First-principles data

Compound; System; Method; Remark; Result
the aqueous cleavage of the Si-N bond of Si(SiH3)3-NHSiH3 (a cluster model of silicon-rich nitride) by HF2⁻; 3 further explicit waters, etchant at 1 mol/L, associative path; B3LYP-D4/C-PCM; "this method missed its lab check; ωB97M-V's Si-N barriers are far below those from measured etch rates"; Gibbs energy rise at 25 °C (between the two points that set ωB97M-V's barrier) 59.5 kJ/mol
isolated Co adatom at the A-type step (square microfacet) of Zn(0001); -; r2SCAN+rVV10; "this method missed its lab check on barriers; the adatom is metastable, as it's lower once it enters or rearranges the surface"; hopping barrier along the step's foot 0.198 eV